Q: What does a mean-field microkinetic model on RPBE//rev-vdW-DF2 (worse than guessing on published processes) give for AB-type thermal Ru ALD on Ru(10-15) (A = Ru(EtPh)(chd), B = NH3) (doses: 10 Pa for 2 s then 100 Pa for 10 s, with 5 s purges, PhEt: ethylbenzene, chd: 1,3-cyclohexadiene) (remark: this model missed its lab check; every site acts as a step edge in the model; the precursor already loosens a ligand as it lands; the model has no sink for the precursor's carbon, so any that stays limits growth)?
A: The lowest temperature of the ALD window (scanned from 50 to 400 °C) is 150 °C.

Task: estimate the a mean-field microkinetic model on optB88-vdW//rev-vdW-DF2 (worse than guessing on published processes) result for ABC-type thermal Rh ALD on Rh(111) (A: Rh(acac)(CO)2, B: NH3, C: H2) (doses: 10 Pa for 2 s then 100 Pa for 10 s then 100 Pa for 10 s, with 5 s purges, acac: acetylacetonate) (remark: this model missed its lab check; the model has no sink for the precursor's carbon, so any that stays limits growth; saturation is unsure, as dense layers rebuild the surface; near this end, may be a numerical spike).
Answer: lowest temperature of the ALD window (scanned from 50 to 400 °C) 200 °C